Simulation summary

We ran PBEsol on the (100) surface of BaCuAlSi2 (space group I-4m2) (8.7 Å film) and found that its density of states within about 0.2 eV of the Fermi level is 0.333 states/eV per atom.
When a neutral niobium-on-iodine antisite in NbVI6 (space group P-31m) (pure-element reservoirs, 24-atom supercell) is calculated with PET-OMat-S+D3(BJ) (machine-learned potential), the formation energy is 3.89 eV.
We ran PBEsol on ordered Hf0.5Zr2.5In4 (space group Cmmm) and found that its volume is 23.0 Å³/atom.
When the melilite-type Be2Y2SiO7 (100) surface (3.6 Å thick film) is calculated with PBEsol, the electron affinity is 2.16 eV.
When the NiAs-type AlP (10-10) surface (space group P63/mmc) (18.6 Å thick film) is calculated with HSE06, the density of states within about 0.2 eV of the Fermi level is 0.089 states/eV per atom.
When tantalum at the tungsten position in WAs2 (space group C2/m) (25% Ta doping) is calculated with HSE06, the density of states within about 0.4 eV of the Fermi level is 0.359 states/eV per atom.
When Zr3NbO (space group R-3m) is calculated with PBEsol, the density of states within about 0.4 eV of the Fermi level is 0.866 states/eV per atom.
When PtCo2Ni2Al5 (space group Cm) is calculated with PBEsol, the lattice constant a is 7.089 Å, the lattice constant b is 4.082 Å, the lattice constant c is 8.702 Å, the density is 7.741 g/cm³, the mean distance to the nearest neighbour is 2.448 Å and the mean distance from Ni to its 8 nearest neighbours is 2.496 Å.
We ran PET-MAD-S 1.6 (machine-learned potential) on a neutral vacant zinc site in VRu2Zn (space group Fm-3m) (pure-element reservoirs, 32-atom supercell) and found that its formation energy is 2.61 eV.
When the Au3Bi5Sb (10-10) surface (space group P31m) (5.9 Å thick film) is calculated with vdW-DF-cx, the density of states within about 0.2 eV of the Fermi level is 0.488 states/eV per atom.
When Hf2Pt2S3Se5 (space group Cm) is calculated with sX-LDA, the calculated band gap is 0.73 eV.
Measurements on undoped As2S5 (amorphous) find an optical gap of 2.2 eV (optical absorption edge). We ran evGW0@r2SCAN on selenium at the sulfur position (site 2 of 3) in As2S5 (space group C2/c) (5% Se doping) and found that its calculated widest gap near the Fermi level is 2.380 eV and its calculated gap between filled and empty levels is 2.380 eV.
When CsMgTlTe2 (space group C2/m) is calculated with PET-OMAD-S (machine-learned potential), the shear modulus (Hill average) is 6.94 GPa, the Young's modulus (Hill average) is 17.78 GPa, the Poisson's ratio (Hill average) is 0.280, the longitudinal speed of sound in a polycrystal is 2.073 km/s, the transverse speed of sound in a polycrystal is 1.146 km/s and the elastic Debye temperature is 112.3 K.
We ran HSE06 on Sb substituting for Pb (site 3 of 5) in Pb5SnS2Te4 (space group Pm) (1 in 10) and found that its calculated widest gap near the Fermi level is 0.634 eV and its calculated gap between filled and empty levels is 0.000 eV.
We ran PBEsol on phosphorus at the nitrogen position (site 2 of 3) in ScHf5N5 (space group P-1) (1-in-15 replacement) and found that its density of states within about 0.4 eV of the Fermi level is 0.324 states/eV per atom.
When Ba8AuIn2 (space group C2/m) is calculated with PBEsol, the volume is 41.6 Å³/atom.